crystal & system & theory & remark & result \\
\hline
reaction [VO$_2$(C$_4$H$_6$O$_6$)(H$_2$O)$_3$]⁺ ⇌ [VO(C$_4$H$_4$O$_6$)(OH)(H$_2$O)$_2$] + H$_2$O + H⁺ in aqueous solution & ligand, in any protonation state: L-tartrate & r²SCAN-D4/SMD//B3LYP-D4 with no outer waters and a literature proton hydration energy & the same calculation in ωB97M-V/SMD missed its lab check; the method's mean absolute error on like measurements is 4.0 log units & negative base-10 logarithm of the acid dissociation constant at 25 °C -13.9 \\
proton dissociation step [ScCl(H$_2$O)$_5$]^2+ <=> [ScCl(OH)(H$_2$O)$_4$]^+ + H^+ in water & - & r²SCAN-D4/SMD//B3LYP-D4 with no outer waters and a literature proton hydration energy & the same calculation in ωB97M-V/SMD missed its lab check; the method's mean absolute error on like measurements is 4.0 log units & negative base-10 logarithm of the acid dissociation constant at 25 °C -0.3 \\
loss of H⁺ and H$_2$O from the neutral complex [Sr(C$_3$H$_2$O$_4$)(H$_2$O)$_7$] to form [Sr(C$_3$H$_2$O$_4$)(OH)(H$_2$O)$_5$]⁻ in water & ligand, in any protonation state: malonate & r²SCAN-D4/SMD//B3LYP-D4 with no outer waters and a literature proton hydration energy & the same calculation in ωB97M-V/SMD missed its lab check; the method's mean absolute error on like measurements is 4.0 log units & negative base-10 logarithm of the acid dissociation constant at 25 °C 18.2 \\
ionization of the monoanion [Au(C$_2$O$_4$)(H$_2$O)]⁻ to the dianion [Au(C$_2$O$_4$)(OH)]²⁻ and H⁺ in aqueous media & ligand, in any protonation state: oxalate & LC-ωPBE-D3(BJ)/SMD//B3LYP-D4 with no outer waters and a literature proton hydration energy & the same calculation in ωB97M-V/SMD missed its lab check; the method's mean absolute error on like measurements is 4.1 log units & negative base-10 logarithm of the acid dissociation constant at 25 °C 7.1 \\
the aqueous equilibrium [BaF(H2O)7]⁺ ⇌ [BaF(OH)(H2O)4] + 2 H2O + H⁺ & - & ωB97M-V/SMD//B3LYP-D4 with 12 explicit outer waters & this method missed its lab check; the method's mean absolute error on like measurements is 1.6 log units & negative base-10 logarithm of the acid dissociation constant at 25 °C 17.3; standard Gibbs free energy change for the reaction at 25 °C 98.6 kJ/mol \\
the aqueous equilibrium [Hg(C2H3O2)(H2O)3]⁺ ⇌ [Hg(C2H3O2)(OH)(H2O)2] + H⁺ & ligand, in any protonation state: acetate & PBE0-D3(BJ)/SMD//B3LYP-D4 with no outer waters and a literature proton hydration energy & the same calculation in ωB97M-V/SMD missed its lab check; the method's mean absolute error on like measurements is 4.1 log units & negative base-10 logarithm of the acid dissociation constant at 25 °C -0.9 \\
reaction [Sr(NO$_3$)(H$_2$O)$_8$]⁺ ⇌ [Sr(NO$_3$)(OH)(H$_2$O)$_6$] + H$_2$O + H⁺ in aqueous solution & ligand, in any protonation state: nitrate & r²SCAN-D4/SMD//B3LYP-D4 with 12 explicit outer waters & the same calculation in ωB97M-V/SMD missed its lab check; the method's mean absolute error on like measurements is 2.6 log units & negative base-10 logarithm of the acid dissociation constant at 25 °C 11.0 \\
reaction [Fe(C$_5$H$_7$O$_2$)(H$_2$O)$_4$]⁺ ⇌ [Fe(C$_5$H$_7$O$_2$)(OH)(H$_2$O)$_2$] + H$_2$O + H⁺ in aqueous solution & ligand, in any protonation state: acetylacetonate & ωB97M-V/SMD//B3LYP-D4 with no outer waters and a literature proton hydration energy & this method missed its lab check; the method's mean absolute error on like measurements is 4.1 log units & negative base-10 logarithm of the acid dissociation constant at 25 °C 9.6; standard Gibbs free energy change for the reaction at 25 °C 54.9 kJ/mol \\
the aqueous equilibrium [Sn(C2H6O7P2)(H2O)3] ⇌ [Sn(C2H6O7P2)(OH)(H2O)]⁻ + H2O + H⁺ & ligand, in any protonation state: 1-hydroxyethane-1,1-diphosphonate & LC-ωPBE-D3(BJ)/SMD//B3LYP-D4 with no outer waters and a literature proton hydration energy & the same calculation in ωB97M-V/SMD missed its lab check; the method's mean absolute error on like measurements is 4.1 log units & negative base-10 logarithm of the acid dissociation constant at 25 °C 1.2 \\
loss of H⁺ and H$_2$O from the neutral complex [Ta(C$_6$H$_4$O$_2$)$_2$(OH)(H$_2$O)$_2$] to form [Ta(C$_6$H$_4$O$_2$)$_2$(OH)$_2$]⁻ in water & ligand, in any protonation state: catecholate & LC-ωPBE-D3(BJ)/SMD//B3LYP-D4 with no outer waters and a literature proton hydration energy & the same calculation in ωB97M-V/SMD missed its lab check; the method's mean absolute error on like measurements is 4.1 log units & negative base-10 logarithm of the acid dissociation constant at 25 °C -2.9 \\
the aqueous equilibrium [Sr(C2O4)(H2O)6] ⇌ [Sr(C2O4)(OH)(H2O)5]⁻ + H⁺ & ligand, in any protonation state: oxalate & ωB97M-V/C-PCM//B3LYP-D4 with no outer waters and a literature proton hydration energy & the same calculation in ωB97M-V/SMD missed its lab check & negative base-10 logarithm of the acid dissociation constant at 25 °C 16.6 \\
reaction [Fe(CH$_3$N$_5$)$_2$(OH)$_2$(H$_2$O)$_2$]⁺(aq) ⇌ [Fe(CH$_2$N$_5$)(CH$_3$N$_5$)(OH)$_2$(H$_2$O)$_2$](aq) + H⁺(aq) & ligand, in any protonation state: 5-aminotetrazolate & ωB97M-V/SMD//B3LYP-D4 with 12 explicit outer waters & this method missed its lab check; the method's mean absolute error on like measurements is 1.6 log units & negative base-10 logarithm of the acid dissociation constant at 25 °C 3.9; standard Gibbs free energy change for the reaction at 25 °C 22.1 kJ/mol \\